Calculated properties

Within PBEsol ΔSCF on r2SCAN+rVV10 geometries, a Zn atom (in C2H5Zn; bonded to C, and to 3 Pt of the surface) of the adsorbed product of the step ZnEt2 → ZnEt* + Et* on bare Pt(111) slab (coverage 0.94 per nm²) (remark: its lab check passed, but had no case like this; the program warned about the relaxation's electronic state; its calibration, in a metal, may not carry over; the product may have lower forms) is found to have a BE(Zn 2p3/2) relative to the Fermi edge with single-line experimental calibration of 1020.64 eV.
A Zn atom (bonded to 2 C, and to Ru of the surface) of intact adsorbed ZnEt2 on Ru(0001) with a quarter monolayer of atomic oxygen adsorbed at hcp hollows in a (2×2) arrangement (coverage 0.57 per nm²) was studied in PBEsol ΔSCF on r2SCAN+rVV10 geometries (remark: its lab check passed, but had no case like this; its calibration, in a metal, may not carry over; at best metastable, as a reacted form is lower), where its BE(Zn 2p3/2) relative to the Fermi edge with single-line experimental calibration equals 1021.26 eV.
Within HSE06 ΔSCF on r2SCAN+rVV10 geometries, a surface Zn atom (bonded to 2 O and 2 F, and to Cl of the adsorbate; 2.6 Å below the adsorbate-free surface's top heavy atom) beside intact adsorbed MoO2Cl2 on wurtzite ZnO(10-10) bearing 11.9 F per nm² after fluorination (coverage 0.75 per nm²) (remark: its lab check passed, but had no case like this; the surface is metastable, as it has a lower form; partly dissociated, with a bond stretched by over 18%; its calibration, in a metal, may not carry over; at best metastable, as a reacted form is lower; a bond of the surface opens) is found to have a Zn 2p3/2 binding energy (referenced to the vacuum level of the adsorbate-free surface, calibrated to one measured line) of 1028.73 eV.
Within HSE06 ΔSCF on r2SCAN+rVV10 geometries, a surface Zn atom (bonded to 4 O; 2.5 Å below the adsorbate-free surface's top heavy atom) beside the adsorbed product of the step O-In(acac)2* + H2O → O-In(OH)(acac)* + Hacac (earlier: In(acac)3 binds at O-H and loses acac as Hacac) on amorphous InGaZnO4 surface at a coverage of 6.9 OH per nm² (coverage 0.86 per nm²) (remark: its lab check passed, but had no case like this; one small patch, and a learned potential made the glass; the surface is metastable, as it has a lower form; its calibration, in a metal, may not carry over; the product may have lower forms) is found to have a Zn 2p3/2 binding energy (referenced to the vacuum level of the adsorbate-free surface, calibrated to one measured line) of 1026.00 eV.
A surface Zn atom (bonded to 3 S, and to O of the adsorbate; 0.3 Å below the adsorbate-free surface's top heavy atom) beside intact adsorbed acetic acid on bare zinc-blende ZnS(110) (coverage 0.82 per nm²) was studied in HSE06 ΔSCF on r2SCAN+rVV10 geometries (remark: its lab check passed, but had no case like this; its calibration, in a metal, may not carry over), where its Zn 2p3/2 binding energy (referenced to the vacuum level of the adsorbate-free surface, calibrated to one measured line) equals 1027.16 eV.
Within r2SCAN ΔSCF on r2SCAN+rVV10 geometries, a Zn atom (bonded to 2 C, and to N and 2 Ta of the surface) of intact adsorbed ZnEt2 on TaN(100) (cubic, clean, distorted) (coverage 0.65 per nm²) (remark: its lab check passed, but had no case like this; the thin slab distorts; the surface is metastable, as it has a lower form; the slab is probably too thin, so it may be 0.4 eV off; its calibration, in a metal, may not carry over) is found to have a BE(Zn 2p3/2) relative to the Fermi edge with single-line experimental calibration of 1022.45 eV.